| Compound | Space group | System | Theory | Remark | Result |
|---|---|---|---|---|---|
| PdNiGe2 | Pmn21 | (100) surface, 5.4 Å film | PW91 | - | density of states within about 0.2 eV of the Fermi energy 0.447 states/eV per atom |
| full-Heusler SnMnNi2 (110) | - | 8.4-Å-thick slab | DFT-PBEsol | - | density of states within about 0.2 eV of the Fermi energy 0.635 states/eV per atom; spin polarisation near the Fermi level -29.29 %; largest atomic spin magnetic moment 3.794 μB |
| hcp Ge (0001) | P6_3/mmc, hexagonal | 10.0-Å-thick slab | DFT (LDA) | - | density of states within about 0.2 eV of the Fermi energy 0.479 states/eV per atom |
| rhombohedral Al2Ru4NbTi | R-3m, rhombohedral | - | WC | - | density of states within about 0.2 eV of the Fermi energy 0.543 states/eV per atom |
| hcp Fe | P63/mmc | (0001) surface, 9.6 Å film | LDA (VWN) | doubtful | density of states within about 0.2 eV of the Fermi energy 1.662 states/eV per atom |
| tetragonal Al2CuRu (110) | P4/mmm, tetragonal | 4.3-Å-thick slab | DFT (LDA) | - | density of states within about 0.2 eV of the Fermi energy 0.592 states/eV per atom |
| tetragonal RuPbO4 (100) | P-42_1m, tetragonal | 7.1-Å-thick slab | DFT (LDA) | - | density of states within about 0.2 eV of the Fermi energy 0.410 states/eV per atom |
| orthorhombic PdSi (100) | - | 11.1-Å-thick slab | optB88-vdW | - | density of states within about 0.2 eV of the Fermi energy 0.425 states/eV per atom |
| trigonal ordered In0.5Ga0.5As0.5Sb0.5 | P3m1, trigonal | - | PW91 | - | density of states within about 0.2 eV of the Fermi energy 0.112 states/eV per atom |
| fluorite-type PtAl2 | Fm-3m | (111) surface, 6.8 Å film | PBEsol+SOC | - | density of states within about 0.2 eV of the Fermi energy 0.451 states/eV per atom |
| orthorhombic NiIrSi2 (100) | Pmn2_1, orthorhombic | 12.2-Å-thick slab | optB88-vdW | - | density of states within about 0.2 eV of the Fermi energy 0.330 states/eV per atom |
| cubic LaCeMg2 | Fm-3m, cubic | - | DFT-PBEsol | doubtful | density of states within about 0.2 eV of the Fermi energy 3.761 states/eV per atom; spin polarisation near the Fermi level 69.78 % |
| Sn6Ge3PbSi2 | C2 | (100) surface, 6.6 Å film | DFT-PBE | - | density of states within about 0.2 eV of the Fermi energy 0.413 states/eV per atom |
| rhombohedral MgCaGe2Si2 (11-20) | R3m, rhombohedral | 3.8-Å-thick slab | DFT-PBEsol | doubtful | density of states within about 0.2 eV of the Fermi energy 0.252 states/eV per atom |
| bcc In (110) | - | 15.8-Å-thick slab | DFT-PBEsol | - | density of states within about 0.2 eV of the Fermi energy 0.518 states/eV per atom |
| monoclinic MoWN (110) | P2/m, monoclinic | 9.9-Å-thick slab | DFT-PBE | - | density of states within about 0.2 eV of the Fermi energy 0.595 states/eV per atom |
| Li3N-type Na3N | - | - | AM05 | doubtful | density of states within about 0.2 eV of the Fermi energy 0.104 states/eV per atom |
| rhombohedral W4Ti (0001) | R-3m, rhombohedral | 4.6-Å-thick slab | revPBE | - | density of states within about 0.2 eV of the Fermi energy 1.312 states/eV per atom |
| orthorhombic NiPdSi2 (010) | Pmc2_1, orthorhombic | 5.8-Å-thick slab | DFT-PBEsol | - | density of states within about 0.2 eV of the Fermi energy 0.541 states/eV per atom |
| CoNiSi2 | Pmc21 | (110) surface, 8.2 Å film | DFT-PBE | - | density of states within about 0.2 eV of the Fermi energy 0.418 states/eV per atom |
| PtCoO2 | R-3m | - | DFT-PBEsol | doubtful | density of states within about 0.2 eV of the Fermi energy 0.163 states/eV per atom; average band velocity magnitude at EF 6.644 10⁵ m/s |
| tetragonal Ni2B (101) | I4/mcm, tetragonal | 4.8-Å-thick slab | vdW-DF-cx | doubtful | density of states within about 0.2 eV of the Fermi energy 0.511 states/eV per atom |
| FeCo | - | (110) slab, ca. 10 Å thick, outermost iron exchanged for aluminum | DFT-PBE | - | density of states within about 0.2 eV of the Fermi energy 0.562 states/eV per atom; spin polarisation near the Fermi level -26.63 %; largest atomic spin magnetic moment 2.748 μB |
| tetragonal In2AsBi | P4mm, tetragonal | isolated sheet, 3 ML | rev-vdW-DF2 | - | density of states within about 0.2 eV of the Fermi energy 0.312 states/eV per atom |
| orthorhombic Ni2Pd4Si3 (010) | Amm2, orthorhombic | 15.9-Å-thick slab | DFT-r2SCAN | - | density of states within about 0.2 eV of the Fermi energy 0.254 states/eV per atom |
| orthorhombic VNb (010) | Cmmm, orthorhombic | 18.6-Å-thick slab | LDA (VWN) | - | density of states within about 0.2 eV of the Fermi energy 1.490 states/eV per atom |
| AlZr3 | - | (0001) slab, ca. 10 Å thick, outermost zirconium exchanged for sodium | DFT-PBEsol | - | density of states within about 0.2 eV of the Fermi energy 0.926 states/eV per atom |
| Ni2Pt | - | (001) slab, ~12 Å thick ({110} of the parent cubic lattice), outermost Ni replaced by Pd | DFT-PBE | - | density of states within about 0.2 eV of the Fermi energy 1.528 states/eV per atom; spin polarisation near the Fermi level -46.97 %; largest atomic spin magnetic moment 0.736 μB |
| Cr2AsSb | Pmn21 | (100) surface, 7.3 Å film | DFT (LDA) | - | density of states within about 0.2 eV of the Fermi energy 0.695 states/eV per atom; spin polarisation near the Fermi level 47.46 %; largest atomic spin magnetic moment 3.489 μB |
| CsCl-type RhMg (110) | - | 8.8-Å-thick slab | rVV10 | - | density of states within about 0.2 eV of the Fermi energy 0.902 states/eV per atom |
| orthorhombic PdPtCo2 | Pmmm, orthorhombic | - | DFT-PBEsol | - | density of states within about 0.2 eV of the Fermi energy 1.277 states/eV per atom; average band velocity magnitude at EF 2.746 10⁵ m/s; spin polarisation near the Fermi level -72.62 %; largest atomic spin magnetic moment 1.898 μB |
| B20 NiSi (001) | P2_13, cubic | 4.5-Å-thick slab | DFT-PBE | - | density of states within about 0.2 eV of the Fermi energy 0.348 states/eV per atom |